First-principles data

At the WC level, the Pd(0001) surface (R-3m, rhombohedral) (20.4 Å thick) shows a density of states within about 0.2 eV of the Fermi level of 2.316 states/eV per atom.
According to PET-OMat-S (machine-learned potential), Zr4Sn4Fe2CoNi (P4) has a transverse speed of sound in a polycrystal of 2.733 km/s and an elastic Debye temperature of 344.6 K.
According to r²SCAN, the Ni3V2(001) surface (Cmcm, orthorhombic) (8.2 Å thick) (remark: doubtful: it includes the strain energy of another functional's geometry) has a surface energy of 2.47 J/m².
According to r²SCAN, neutral Au_Ru (site 2 of 3) in Ga6AuRu5 (Immm, orthorhombic) (24 atoms/cell) has a density of states within about 0.4 eV of the Fermi level of 0.240 states/eV per atom.
At the SCAN+rVV10 level, Ta_Ti (site 2 of 2) in TiCrAgS4 (P2, monoclinic) (1/4 substitution) shows a net spin moment of the cell of 11 μB and a largest spin moment on one atom of 2.860 μB.
According to r²SCAN, neutral Pt_Ga (site 1 of 3) in Ga4InPt3Ca2 (P-4m2, tetragonal) (30-atom cell, chemical potentials of the pure elements) has a formation energy of 0.75 eV.
According to r2SCAN+D3(BJ)-ATM, Se substituting for S in BaCuAsS4 (I-4) (25% Se) has a computed widest gap near the Fermi level of 1.167 eV and a computed gap between filled and empty levels of 1.167 eV.
At the evGW@r2SCAN level, Cd3ZnSe4 (Pm) shows a computed widest gap near the Fermi level of 1.587 eV and a computed gap between filled and empty levels of 1.587 eV.
According to r²SCAN, Ru_Si in thortveitite (Sc2Si2O7) (C2/m, monoclinic) (1/8 substitution) has a substitution energy of 7.51 eV.
At the OFR2 level, Cd substituting for Si in Mg2SiO4 (Fd-3m) (25% Cd) (remark: doubtful: the cells may differ in a second way, such as a distortion that only some of them made, so their differences needn't come from the stated change) shows a computed widest gap near the Fermi level of 3.076 eV and a computed gap between filled and empty levels of 0.338 eV. When undoped Mg2SiO4 (forsterite, Pnma) is measured, the band gap is 8.4 eV (single crystal).
According to TM, neutral V_H (site 1 of 2) in LiH3O2 (C2/m, monoclinic) (48 atoms/cell) has a net spin moment of the cell of 1 μB and a largest spin moment on one atom of 0.525 μB.
At the HSE level, Au_Ag in BiSnAg (F-43m, cubic) (with 12.5% gold) shows a density of states within about 0.4 eV of the Fermi level of 0.313 states/eV per atom.